DFT results

At the r2SCAN meta-GGA level, one fluorine atom captured by a single vacancy in tantalum metal (Im3̄m, cubic) (F adjacent to 5 Ta) (remark: not checked against measurements) shows a ZPE-uncorrected E_bind(F_i–vacancy) with attraction taken as positive of 1.87 eV and an E_b of interstitial F to the vacancy (with ZPE, E_b > 0 for attraction) of 1.88 eV. According to ωB97X-D3(BJ), gaseous PH2(SiH3)⁺ (doublet, cation of: (silyl)phosphine) has a P partial atomic charge (Hirshfeld) of 0.40 e, a Hirshfeld charge on each terminal H atom bonded to the central P of 0.09 e, a net charge on the silyl ligand from Hirshfeld analysis of 0.41 e, a Hirshfeld spin density on P of 0.85, a spin population (Hirshfeld) of each terminal hydrogen attached to the central phosphorus of 0.03 and a Hirshfeld spin population (N_α − N_β) of the SiH₃ moiety of 0.09.